Computed values

HfSSe (space group #8) / PET-OMat-S+D3(BJ) (machine-learned potential) / volume 23 Å³ per atom
ordered AlTa₀.₂₅Nb₀.₇₅O₄ (space group #71), V_{Al}⁰ defect (site 2 of 2), 24-atom cell / r2SCAN / net spin moment of the cell 3 μB / largest spin moment on one atom 0.466 μB
Mg-In compound MgIn₅ (space group #189), (101̄0)-oriented surface, 20.2 Å film / AM05 / work function 3.7 eV
niobium molybdenum arsenide NbMoAs₄ (space group #12), (100)-oriented surface, 12.6 Å film / r2SCAN+rVV10 / work function 4.9 eV
Pb6S3SeTe2 (space group C2/m) / HSE06 / computed smallest direct gap 1.013 eV
FeB (iron monoboride) (space group #62), (001)-oriented surface, 7.9 Å film / PBEsol / magnetic moment 0.8 μB per atom
Cu, (0001) film, about 10 Å thick / LDA / computed band gap 0.0 eV
cubic vanadium monocarbide / PBEsol / density of states within about 0.4 eV of the Fermi level 0.548 states/eV per atom / Drude plasma energy (mean over directions) 6.196 eV / resistivity times mean free path, ρλ (mean over directions) 6.341 10⁻¹⁶ Ω m²